Calculated properties

According to r²SCAN, the (101) tetragonal Mg3Cu2 surface (P42/mnm, tetragonal) has an E_surf of 1.0 J/m2. According to r²SCAN, the (0001) rhombohedral Lu7Zr8N16 surface (R-3m, rhombohedral) has an E_surf of 0.5 J/m2. At the r2SCAN+rVV10 level, the (10-1) monoclinic titanium trisulfide surface (P21/m, monoclinic) shows an E_surf of 0.4 J/m2. At the r²SCAN level, the (11-20) trigonal LiMgScNb6O11 surface (P3m1, trigonal) shows an E_surf of 1.9 J/m2. According to r²SCAN, the (310) surface of NaWO3 (P4/mbm) has an E_surf of 1.3 J/m2. According to r²SCAN, the (2-1-13) surface of BiSc2SbO6 (R3) has an E_surf of 1.0 J/m2. According to r²SCAN, the (0001) surface of Li4Mg2HfZr3N8 (R-3m) has an E_surf of 0.5 J/m2. According to r2SCAN+rVV10, the (210) cubic Sc3Ta3Ru8Sn2 surface (Pm-3m, cubic) has an E_surf of 2.9 J/m2.